fluorinated monoclinic HfO2(001), with 7.6 bridging F per nm², F atom (in F3Si; bonded to Si, and to Hf of the surface) of reacted SiF4 (split into F3Si (on Hf and O) and F (on Hf)), coverage 0.95 per nm² by r2SCAN+rVV10 (remark: one of several forms of this termination; the surface is metastable, as it has a lower form; other products may be lower) → fluorine–silicon bond length 1.62 Å, adsorbate–substrate bond distance d(F–Hf) 2.38 Å, height along the surface normal, measured from the adsorbate-free slab's topmost heavy atom 1.0 Å
Si(110), with one H on each top Si atom, F atom (bonded to Si of the surface; one of 3 alike) of reacted ClF3 (split into Cl (on Si) and 3 × F (on Si)), coverage 0.80 per nm² by r2SCAN+rVV10 (remark: other products may be lower) → adsorbate–substrate bond distance d(F–Si) 1.58 Å, height along the surface normal, measured from the adsorbate-free slab's topmost heavy atom 2.8 Å